First-principles data

| crystal | symmetry | case | functional | Sn Mössbauer shift δ (w.r.t. CaSnO3 or SnO2) [mm/s] | quadrupole splitting (QS) at the Sn site [mm/s] | EFG tensor eigenvalue Vzz for Sn [×10²¹ V/m²] | EFG asymmetry parameter η at the Sn site |
|---|---|---|---|---|---|---|---|
| Ca2SnBi4 | I4/mmm | 119Sn Mössbauer spectrum | r²SCAN+rVV10 | 2.81 | -0.86 | 10.4 | 0.00 |
| SnHg2Cs2Cl4 | I4/mmm | 119Sn Mössbauer resonance | r²SCAN+rVV10 | 3.36 | 2.06 | -24.8 | 0.00 |
| SnScAgSe3 | Cmcm | 119Sn Mössbauer resonance | r2SCAN meta-GGA | 3.09 | 1.06 | -11.6 | 0.82 |
| Sn2Cu2Sc | I4/mmm | 119Sn Mössbauer resonance | r2SCAN meta-GGA | 1.65 | -0.60 | 7.25 | 0.00 |